Simulation summary

At the r²SCAN level, Ga2In2N2PSb (#81) (SL with (m, n) = (2, 2)) shows a calculated density of 5.939 g/cm3, an average nearest-neighbor distance of 2.195 Å, a lattice constant a of 5.401 Å, a unit-cell edge length c of 10.54 Å, a mean bond length at the In site for 2-fold coordination of 2.210 Å and a mean bond length at the Ga site for 2-fold coordination of 2.022 Å.
At the GGA-PBEsol level, LiSmTeSe (R-3m) (2 + 2 superlattice) shows a calculated density of 5.875 g/cm3, an average nearest-neighbor distance of 2.906 Å, a lattice constant a of 4.239 Å, a unit-cell edge length c of 39.66 Å, a mean bond length at the Se site for 6-fold coordination of 2.879 Å and a mean bond length at the Te site for 6-fold coordination of 3.033 Å.
According to GGA-PBEsol, Fe2Pt2RhRu (#99) (SL with (m, n) = (2, 2)) has a calculated density of 14.82 g/cm3, an average nearest-neighbor distance of 2.563 Å, a lattice constant a of 2.677 Å, a unit-cell edge length c of 22.07 Å, a mean bond length at the Rh site for 12-fold coordination of 2.666 Å and a mean bond length at the Ru site for 12-fold coordination of 2.645 Å.
At the r²SCAN level, AlCu2InS2SeTe (#1) (SL with (m, n) = (1, 1)) shows a calculated density of 4.957 g/cm3, an average nearest-neighbor distance of 2.366 Å, a lattice constant a of 5.645 Å, a lattice constant b of 5.672 Å, a unit-cell edge length c of 6.881 Å and a mean bond length at the Se site for 4-fold coordination of 2.496 Å.
At the GGA-PBEsol level, CrFeIr2 (#10) (SL with (m, n) = (2, 2)) shows a calculated density of 16.41 g/cm3, an average nearest-neighbor distance of 2.530 Å, a lattice constant a of 4.536 Å, a lattice constant b of 2.647 Å, a unit-cell edge length c of 8.296 Å and a lattice parameter β (conventional cell) of 90.23 deg.
At the r²SCAN level, GeIr2NbSiTi (#187) (SL with (m, n) = (2, 2)) shows a calculated density of 11.64 g/cm3, an average nearest-neighbor distance of 2.573 Å, a lattice constant a of 4.240 Å, a unit-cell edge length c of 11.47 Å, a mean bond length at the Ti site for 14-fold coordination of 2.834 Å and a mean bond length at the Nb site for 14-fold coordination of 2.849 Å.
At the GGA-PBEsol level, Cd2NbZn (#123) shows a calculated density of 9.063 g/cm3, an average nearest-neighbor distance of 2.882 Å, a lattice constant a of 4.076 Å, a unit-cell edge length c of 4.226 Å and a mean bond length at the Nb site for 12-fold coordination of 2.918 Å.
According to GGA-PBEsol, MnSnNi6 (P4/mmm) (2 + 2 superlattice) has a calculated density of 9.396 g/cm3, an average nearest-neighbor distance of 2.497 Å, a lattice constant a of 3.613 Å, a unit-cell edge length c of 14.24 Å, a mean bond length at the Mn site for 12-fold coordination of 2.498 Å and a mean bond length at the Sn site for 12-fold coordination of 2.588 Å.
According to GGA-PBEsol, C6Cr2HfTa2Zr (#31) (SL with (m, n) = (2, 2)) (remark: not the ground state) has a calculated density of 10.38 g/cm3, an average nearest-neighbor distance of 2.166 Å, a lattice constant a of 3.138 Å, a lattice constant b of 8.922 Å, a unit-cell edge length c of 9.228 Å and a mean bond length at the Zr site for 6-fold coordination of 2.256 Å.
At the r²SCAN level, Hf3Zr3FeSe2 (P-62m) (1 + 1 superlattice) shows a calculated density of 9.931 g/cm3, an average nearest-neighbor distance of 2.714 Å, a lattice constant a of 7.512 Å, a unit-cell edge length c of 3.500 Å, a mean bond length at the Hf site for 2-fold coordination of 2.528 Å and a mean bond length at the Zr site for 2-fold coordination of 2.862 Å.
At the GGA-PBEsol level, Pt2Pd2Ni2AlGa (Pmmm) (2 + 2 superlattice) shows a calculated density of 12.72 g/cm3, an average nearest-neighbor distance of 2.623 Å, a lattice constant a of 3.569 Å, a lattice constant b of 3.861 Å, a unit-cell edge length c of 15.48 Å and a mean bond length at the Ga site for 12-fold coordination of 2.671 Å.
At the GGA-PBEsol level, Co3Fe3Pd2Pt2 (#25) (SL with (m, n) = (1, 1)) shows a calculated density of 12.41 g/cm3, an average nearest-neighbor distance of 2.503 Å, a lattice constant a of 2.660 Å, a lattice constant b of 3.524 Å, a unit-cell edge length c of 13.52 Å and a mean bond length at the Co site for 11-fold coordination of 2.556 Å.
According to r²SCAN, In4Sb (#164) (remark: doubtful: differences from other cells or methods may come from unequal k-meshes, smearings or other settings) has a calculated density of 7.176 g/cm3, an average nearest-neighbor distance of 3.319 Å, a lattice constant a of 3.401 Å, a unit-cell edge length c of 13.42 Å and a mean bond length at the Sb site for 12-fold coordination of 3.355 Å.
According to r²SCAN, GaGeNi4Sr2 (#25) (SL with (m, n) = (1, 1)) has a calculated density of 5.987 g/cm3, an average nearest-neighbor distance of 2.534 Å, a lattice constant a of 4.088 Å, a lattice constant b of 6.578 Å, a unit-cell edge length c of 5.697 Å and a mean bond length at the Ge site for 6-fold coordination of 2.388 Å.
According to r²SCAN, BaSrZr2As4 (P-6m2) (1 + 1 superlattice) has a calculated density of 5.670 g/cm3, an average nearest-neighbor distance of 2.876 Å, a lattice constant a of 4.061 Å, a unit-cell edge length c of 14.50 Å, a mean bond length at the Ba site for 6-fold coordination of 3.235 Å and a mean bond length at the Sr site for 6-fold coordination of 3.108 Å.
At the r²SCAN level, Ru2Ge (Pnma) shows a calculated density of 11.06 g/cm3, an average nearest-neighbor distance of 2.498 Å, a lattice constant a of 5.350 Å, a lattice constant b of 4.101 Å, a unit-cell edge length c of 7.518 Å and a mean bond length at the Ge site for 10-fold coordination of 2.632 Å.